Computed values

DFT-r2SCAN gives strontium stannate (space group R-3c, No. 167) a ΔE_f of -2.48 eV atom⁻¹.

DFT-r2SCAN predicts that Ta2NbMoP4 (space group P3m1, No. 156) has a ΔE_f of -0.95 eV atom⁻¹.